DFT results

Within PBEsol on r2SCAN geometries, Li-for-Ta substitution in amorphous TaN (arithmetic mean over sites) (remark: not checked against measurements; a learned potential made the glass) is found to have a ΔE_sub, reference: bulk Li, bulk Ta of 0.51 eV.
A Ga atom (neighbours O at 1.94, 1.95, 2.00 and 2.00 Å; H at 1.69 Å; nearest metal Zn at 2.91 Å; 1.69 Å from the defect) at an O vacancy holding two H (charge +2; as one H on metal and a hydroxyl; the missing O was bonded to 2 Ga and 1 Zn; nearest metals Ga at 1.9 Å, Ga at 1.9 Å, Zn at 2.6 Å, In at 3.6 Å and Ga at 3.8 Å) in amorphous InGaZnO4 of low density (5.24 g/cm³) was studied in r2SCAN ΔSCF (remark: not checked against measurements; a learned potential made the glass; without the cell's charged background, about 0.2 eV higher per unit of positive charge), where its Ga 2p core-level binding energy shift relative to the Ga average in the defect-free film equals 0.41 eV.